In12La3Mg [P4/mmm, No. 123], neutral missing In atom (site 4 of 5), 32-atom supercell by vdW-DF2 -> DOS near EF (about ±0.4 eV) 0.529 states/eV per atom
CoHf3Ge2 [Pnma, No. 62], (001) surface plane, d_slab = 5.1 Å by r2SCAN+rVV10 (remark: doubtful: it includes the strain energy of another functional's geometry) -> surface formation energy 2.08 J m-2
sudovikovite (platinum diselenide), Cd on the Pt site, site fraction 1/9 by DFT-LDA (remark: doubtful: it includes the strain energy of another functional's geometry) -> ΔE_sub 0.14 eV
MgCa2S3 [Immm, No. 71], (100) surface plane, d_slab = 11.6 Å by WC -> IP 4.27 eV
LaScTa2O8 [P2] by BLYP (remark: doubtful: it includes the strain energy of another functional's geometry) -> mixing energy relative to LaTaO4 and ScTaO4 in the P2/c structure 51.1 meV per atom
CdPbSeTe [P1, No. 1], neutral Te interstitial, 36-atom host supercell, chemical potentials taken from the elemental phases by vdW-DF-C09 (remark: doubtful: it includes the strain energy of another functional's geometry) -> E_f 0.36 eV
Ca2PtAu [Amm2], (010) surface, 7.8 Å film by HSE -> electron work function 3.02 eV
CoNi4 [I4/m], (110) surface, 3.9 Å film by r2SCAN+SOC -> calculated energy gap 0.00 eV
SnPt12Y3 [P4/mmm, No. 123], neutral Sn interstitial, 32-atom host supercell, chemical potentials taken from the elemental phases by GGA-PBEsol -> E_f 3.08 eV
Mg2In4Ga [P1], Sn substituting for In (site 8 of 8), 1 in 16 by r²SCAN -> ΔE_sub 0.14 eV
InYGeS4 [P2_1, No. 4], neutral Y on the In site, 28-atom host supercell, chemical potentials taken from the elemental phases by HSE (remark: doubtful: it includes the strain energy of another functional's geometry) -> E_f -2.51 eV
CoBaSi2 [Pmmn, No. 59], (100) surface plane, d_slab = 7.7 Å by vdW-DF3-opt1 -> electron work function 3.14 eV